Simulation summary

Task: estimate the PBEsol+DMFT result for HfNi6Ge6 in P6/mmm, hexagonal.
Answer: largest local d moment surviving at long times in the paramagnet 0.065 μ_B, instantaneous d-shell moment (maximum over sites) 0.984 μ_B and ratio of the quasiparticle effective mass to the band mass 1.195

Task: estimate the DFT (r2SCAN) result for Ca3In2O6 in I4/mmm, tetragonal.
Answer: calculated min. direct gap 2.470 eV

Task: estimate the MACE-MPA-0 (machine-learned potential) result for In5P2N2Sb in C2, monoclinic.
Answer: lowest ω_opt(Γ) (< 0 if imaginary) 59.32 cm-1

Task: estimate the DFT (r2SCAN) result for YMoN2 in R-3m.
Answer: D_calc 7.467 g cm⁻³, mean NN distance 2.246 Å, lattice parameter a 3.223 Å, c-axis length 15.78 Å and ⟨d⟩ from the Y site to its 6 NNs 2.351 Å